SG4 run on orthorhombic PdAu2In6 (space group Immm) (remark: doubtful: it includes the strain energy of another functional's geometry) finished: formation energy = -0.28 eV per atom
DFT-PBEsol run on Ge3Te4, (001)-oriented slab, approximately 12 Å thick, with Se on the outermost Te sites finished: work function φ = 5.09 eV
DFT-HSE06 run on (001) tetragonal Rb4KF5 surface (space group I4/m), t_film = 11.1 Å finished: electron affinity (EA) = 0.50 eV
r2SCAN+D3(BJ)-ATM run on InAlCl6, substitutional S on the Cl site (S_Cl) in a sheet, 1 of 24 replaced finished: VBM depth below vacuum = 7.82 eV
BLYP run on BaRu2As2, (101)-oriented slab, with a thickness of about 8 Å, orientation given in the ordered crystal's own axes finished: density of states within about 0.2 eV of the Fermi energy = 0.965 states/eV per atom
DFT-HSE06 run on (100) orthorhombic Ti4Al surface (space group Imma), t_film = 6.6 Å finished: computed band gap Eg = 0.00 eV
DFT-HSE06 run on monoclinic wolframite-type CuWO4 (space group P2/c), (010) surface, 11.0 Å film (remark: not the ground state) finished: surface energy per unit area = 0.87 J m⁻²
DFT-PBEsol run on (11-20) hexagonal SrPt2Si surface (space group P6_222), t_film = 7.2 Å finished: work function φ = 3.88 eV
SOGGA run on (001) orthorhombic indium(I) selenide surface (space group Cmcm), t_film = 15.0 Å finished: work function φ = 4.13 eV
DFT (LDA) run on CsCl-type TmCd (space group Pm-3m), (110) surface, 5.2 Å film (remark: doubtful: it includes the strain energy of another functional's geometry) finished: surface energy per unit area = 0.92 J m⁻²
r2SCAN+rVV10 run on hexagonal YGaO3 (space group P6_3cm), substitutional C on the Ga site (C_Ga), 1 of 6 replaced finished: computed largest Eg near the Fermi energy = 2.818 eV, computed energy gap between occupied and unoccupied states = 0.000 eV
HISS run on La2Pd3AlSi4 (space group P-4m2), neutral H interstitial, 40-atom cell finished: density of states within about 0.4 eV of the Fermi energy = 0.245 states/eV per atom
HISS run on InGaN2, (100)-oriented slab, ~8 Å thick ({11-20} of the parent hexagonal lattice), outermost In replaced by Y finished: electron affinity (EA) = 2.11 eV
r2SCAN+SOC run on (100) tetragonal Mg8Bi surface (space group I4/mmm), t_film = 9.7 Å (remark: doubtful: it includes the strain energy of another functional's geometry) finished: surface energy per unit area = 0.74 J m⁻²
DFT-PBEsol run on HfTaSi, (100)-oriented slab, slab thickness of about 11 Å, indexed in the ordered cell, Ta atoms nearest the surface replaced with Mo finished: average distance from each atom to its closest neighbor = 2.658 Å, thickness between the outermost atoms = 9.562 Å, distance from a substituted site to the nearest host atom in the film = 2.584 Å
HSE06+D3(BJ) run on monoclinic ZrSn4S10 (space group C2/m), two-dimensional crystal, 2 monolayers finished: electron affinity (EA) = 5.48 eV
DFT-HSE06 run on kotulskite (palladium monotelluride), (11-20) facet, t_film = 10.4 Å finished: computed band gap Eg = 0.00 eV; vs observed: bulk PdTe (NiAs type, P63/mmc): band gap 0 eV (a metal, no gap)
DFT-r2SCAN run on HfZrSnN (space group P-6m2), neutral Hf vacancy, 32-atom cell finished: average outward breathing displacement of the defect's nearest neighbours = 0.070 Å, largest host-atom relaxation distance = 0.092 Å
DFT-r2SCAN run on rhombohedral Sc2IrNi3 (space group R-3m), substitutional Mn on the Sc site (Mn_Sc), 1 of 8 replaced finished: density of states within about 0.4 eV of the Fermi energy = 0.810 states/eV per atom, electron spin polarization in an energy window around EF = -12.19 %, M_tot per cell = 6.393 μB, largest local magnetic moment (spin contribution) = 4.017 μB
DFT-HSE06 run on (001) cubic hafnium dodecaboride surface (space group Fm-3m), t_film = 3.7 Å finished: density of states within about 0.2 eV of the Fermi energy = 0.329 states/eV per atom
r2SCAN+D4 run on CuZn2GaSe4 (space group R3m), neutral Zn vacancy (site 2 of 2), 32-atom cell (remark: doubtful: the average over energy may be far from the value at the Fermi level itself, and can even change the other way) finished: density of states within about 0.4 eV of the Fermi energy = 0.146 states/eV per atom
rev-vdW-DF2 run on tetragonal Yb2CdS4 (space group I4_1/amd), neutral Cd vacancy (V_Cd), supercell size: 28 atoms, reference: pure elements (remark: doubtful: it includes the strain energy of another functional's geometry) finished: formation enthalpy = 3.91 eV
HSE12s run on rhombohedral Cd3Zn2S2Te3 (space group R3m) finished: computed lowest direct bandgap = 0.857 eV
DFT-PBEsol run on (100) tetragonal MgBeZn2O4 surface (space group I-42m), t_film = 8.8 Å finished: VBM depth below vacuum = 6.22 eV
DFT-PBEsol run on (11-20) trigonal BaLaPd2P2 surface (space group P-3m1), t_film = 10.5 Å finished: surface energy per unit area = 1.21 J m⁻²
DFT-HSE06 run on Ag2SiS3 (space group Cmc21), (100) surface, 5.7 Å film finished: VBM depth below vacuum = 6.35 eV
PET-OMAD-S (machine-learned potential) run on PdPt2Pb7 (space group Fmm2) finished: θD from the mean sound velocity = 110.0 K
DFT-r2SCAN run on trigonal RbSnInCl6 (space group P312) (remark: doubtful) finished: hole eff. mass (directional harmonic avg.) = 7.098 m0
r2SCAN+SOC run on cubic BaSr3Pd (space group Pm-3m), substitutional Ag on the Pd site (Ag_Pd), with 12.5% silver finished: density of states within about 0.4 eV of the Fermi energy = 0.840 states/eV per atom
DFT (LDA) run on (10-10) hexagonal nickel germanide surface (space group P6/mmm), t_film = 14.3 Å finished: work function φ = 4.91 eV
PBEsol+DMFT run on (100) tetragonal CaMnSb2 surface (space group P4/nmm), t_film = 4.3 Å (remark: not the ground state) finished: computed band gap Eg = 0.00 eV
DFT-PBEsol run on Li2CoCrO4 (space group P2/m) finished: largest local magnetic moment (spin contribution) = 2.322 μB